hexagonal Ag1 F1 (P63/mmc), (10-10)-oriented surface, slab thickness = 10.6 Å / PET-MAD-S 1.6 (machine-learned potential) / γ_surf 0.43 J/m^2
Rh3Pt (P4/mmm), (110) surface, 7.6 Å film / r²SCAN / γ_surf 2.51 J/m^2
hexagonal Ir3 Ni1 (P-6m2), (11-20)-oriented surface, slab thickness = 6.7 Å / PBEsol / γ_surf 3.13 J/m^2
tetragonal Ir2 La1 Sb1 Sn1 (P4/nmm), (100)-oriented surface, slab thickness = 6.6 Å / rev-vdW-DF2 (remark: doubtful: it includes the strain energy of another functional's geometry) / γ_surf 1.20 J/m^2
tetragonal Ca1 Ga2 Ge1 Pd1 (I4mm), (100)-oriented surface, slab thickness = 6.2 Å / HSE06 (remark: doubtful: it includes the strain energy of another functional's geometry) / γ_surf 0.96 J/m^2
tetragonal Ba2 O4 Sc1 (I4/mmm), (001)-oriented surface, slab thickness = 6.6 Å / AM05 (remark: doubtful: it includes the strain energy of another functional's geometry) / γ_surf 0.56 J/m^2
Mg3Ru (I4/mmm), (100) surface, 10.2 Å film / r²SCAN (remark: doubtful: the cell's symmetry or starting geometry may have kept it from a lower structure) / γ_surf 1.13 J/m^2
Pd5Al6 (C2/m), (110) surface, 11.0 Å film / optB86b-vdW (remark: doubtful: it includes the strain energy of another functional's geometry) / γ_surf 1.75 J/m^2